Simulation summary

Ag in Fm-3m, Ga-In pair (Ga on Ag's site and In on Ag's site), 108-site supercell, 4.14 Å apart, on lattice sites 4.11 Å apart, sharing 4 host neighbours | RPBE on rescaled r2SCAN geometries (remark: the same calculation in r2SCAN missed its lab check on indium's pairs in Cu and Ag; may not be converged with the k-mesh) | binding energy (positive if they attract) -0.011 eV
one W atom on free-standing monolayer 1H-MoS2 with two S vacancies, one in each face and as close as they can be, at 2% biaxial tension | r2SCAN+rVV10 (remark: this method missed its lab check) | binding energy (at its deepest site, against the free atom, positive if bound) 5.72 eV | energy relative to the free atom (at the transition state for passing through) -3.60 eV | energy relative to bulk W (at its deepest site) 2.64 eV | energy relative to bulk W (at the transition state for passing through) 4.76 eV | energy relative to an adatom on the pristine sheet (at its deepest site) -1.53 eV | energy relative to an adatom on the pristine sheet (at the transition state for passing through) 0.59 eV
one Sb atom on free-standing monolayer 1H-WSe2 with a vacancy of one W and all its six Se neighbours | r2SCAN+rVV10 (remark: this method missed its lab check; the empty opening is metastable) | binding energy (at its deepest site, against the free atom, positive if bound) 6.38 eV | energy relative to bulk Sb (at its deepest site) -3.59 eV | energy relative to an adatom on the pristine sheet (at its deepest site) -6.13 eV
cubic Al in Fm-3m, No. 225, Ti-F pair (Ti on Al's site and F off-centre on a vacant Al site), 108-site cell, d_pair = 4.19 Å, site-to-site distance 2.82 Å, no host neighbors in common, CN(F–Al) = 3 | RPBE on rescaled r2SCAN geometries (remark: the same calculation in r2SCAN missed its lab check on indium's pairs in Cu and Ag; takes r2SCAN's k-mesh correction, which is too large for this functional; may include binding to the vacancy beside F; the interaction reaches far, so further shells and periodic images may matter) | binding energy (positive if they attract) -0.146 eV
one Li atom on free-standing monolayer 1H-MoTe2 with O in place of one Te of the upper face | HSE06+rVV10 on r2SCAN+rVV10 geometries (remark: the same calculation in r2SCAN+rVV10 missed its lab check) | binding energy (at its deepest site, against the free atom, positive if bound) 2.56 eV | energy relative to the free atom (at the transition state for passing through) 0.15 eV | energy relative to an adatom on the pristine sheet (at its deepest site) -0.96 eV | energy relative to an adatom on the pristine sheet (at the transition state for passing through) 1.75 eV
cubic Cu in Fm-3m, No. 225, H-H pair (interstitial H), supercell of 108 sites, pair distance 3.59 Å, 1 shared host neighbour, each H with 6 neighbouring Cu | RPBE on rescaled r2SCAN geometries (remark: not checked against measurements) | binding energy (positive if they attract) -0.035 eV
Ir (single atom) / free-standing pristine 1L 1T-ZrS₂ | r2SCAN+rVV10 (remark: this method missed its lab check) | binding energy (at its deepest site, against the free atom, positive if bound) 5.26 eV | energy relative to bulk Ir (at its deepest site) 2.33 eV
one Co atom on free-standing pristine graphene, at 4% biaxial tension | RPBE on r2SCAN+rVV10 geometries (remark: the same calculation in r2SCAN+rVV10 missed its lab check) | binding energy (at its deepest site, against the free atom, positive if bound) 0.80 eV | energy relative to the free atom (at the transition state for passing through) 4.16 eV
Nb adatom on freestanding h-BN (monolayer) with a four-atom pore, made by removing one N and its three neighbours, with all 6 rim atoms replaced by O | RPBE on r2SCAN+rVV10 geometries (remark: the same calculation in r2SCAN+rVV10 missed its lab check) | binding energy (at its deepest site, against the free atom, positive if bound) 0.26 eV | energy relative to an adatom on the pristine sheet (at its deepest site) 0.20 eV
one Au atom on free-standing pristine monolayer h-BN, at 2% biaxial tension | RPBE on r2SCAN+rVV10 geometries (remark: the same calculation in r2SCAN+rVV10 missed its lab check) | binding energy (at its deepest site, against the free atom, positive if bound) -0.17 eV | energy relative to the free atom (at the transition state for passing through) 8.23 eV
one Zn atom on suspended single-layer 1T-TiS₂ with a closest-spaced pair of V_S, one per face | rev-vdW-DF2 on r2SCAN+rVV10 geometries (remark: the same calculation in r2SCAN+rVV10 missed its lab check; the empty opening is metastable) | binding energy (at its deepest site, against the free atom, positive if bound) 0.74 eV | energy relative to the free atom (at the transition state for passing through) 0.07 eV | energy relative to an adatom on the pristine sheet (at its deepest site) -0.12 eV | energy relative to an adatom on the pristine sheet (at the transition state for passing through) 0.70 eV
one Pt atom on free-standing monolayer 1T-SnS2 with two S vacancies, one in each face and as close as they can be | rev-vdW-DF2 on r2SCAN+rVV10 geometries (remark: the same calculation in r2SCAN+rVV10 missed its lab check) | binding energy (at its deepest site, against the free atom, positive if bound) 6.18 eV | energy relative to the free atom (at the transition state for passing through) -4.79 eV | energy relative to an adatom on the pristine sheet (at its deepest site) -1.20 eV | energy relative to an adatom on the pristine sheet (at the transition state for passing through) 0.19 eV
one Mo atom on free-standing monolayer 1H-MoS2 with Re in place of one Mo | RPBE on r2SCAN+rVV10 geometries (remark: the same calculation in r2SCAN+rVV10 missed its lab check; a lower state that displaces an atom of the sheet isn't counted) | binding energy (at its deepest site, against the free atom, positive if bound) 2.39 eV | energy relative to an adatom on the pristine sheet (at its deepest site) -1.57 eV
one Pd atom on a free-standing octahedral (1T) HfSe₂ monolayer missing one Se atom from its upper face | HSE06+rVV10 on r2SCAN+rVV10 geometries (remark: the same calculation in r2SCAN+rVV10 missed its lab check) | binding energy (at its deepest site, against the free atom, positive if bound) 4.86 eV | energy relative to the free atom (at the transition state for passing through) -2.98 eV | energy relative to an adatom on the pristine sheet (at its deepest site) -1.61 eV | energy relative to an adatom on the pristine sheet (at the transition state for passing through) 0.26 eV
one Cu atom on free-standing monolayer 1H-MoTe2 with O in place of one Te of the upper face | r2SCAN+rVV10 (remark: this method missed its lab check) | binding energy (at its deepest site, against the free atom, positive if bound) 1.86 eV | energy relative to the free atom (at the transition state for passing through) -1.10 eV | energy relative to bulk Cu (at its deepest site) 2.28 eV | energy relative to bulk Cu (at the transition state for passing through) 3.04 eV | energy relative to an adatom on the pristine sheet (at its deepest site) -0.10 eV | energy relative to an adatom on the pristine sheet (at the transition state for passing through) 0.66 eV
one Pt atom on a free-standing octahedral (1T) PtS₂ monolayer missing one S atom from its upper face | r2SCAN+rVV10 (remark: this method missed its lab check) | binding energy (at its deepest site, against the free atom, positive if bound) 5.95 eV | energy relative to the free atom (at the transition state for passing through) -2.10 eV | energy relative to bulk Pt (at its deepest site) 0.16 eV | energy relative to bulk Pt (at the transition state for passing through) 4.01 eV | energy relative to an adatom on the pristine sheet (at its deepest site) -2.42 eV | energy relative to an adatom on the pristine sheet (at the transition state for passing through) 1.42 eV